According to MACE-MPA-0 (machine-learned potential), InGaSc2N4 (P3m1, trigonal) (P3m1 order with 30% unlike pairs) has an energy measured from that of the P3m1 ordering with an unlike-pair fraction of 20% of -4.929 meV per atom.

At the DFT-LDA level, Cd4HgSe5 (P63mc, hexagonal) shows an energy measured from that of the P3m1 ordering with an unlike-pair fraction of 20% of 0.164 meV per atom.

At the DFT (PBEsol) level, CdHgZn2Se4 (P3m1, trigonal) (P3m1 order with 30% unlike pairs) shows an energy measured from that of the P3m1 ordering with an unlike-pair fraction of 20% of -0.183 meV per atom.

According to DFT (r2SCAN), MgHgZn2S4 (P3m1, trigonal) (P3m1 order with 10% unlike pairs) has an energy measured from that of the P3m1 ordering with an unlike-pair fraction of 20% of 0.295 meV per atom.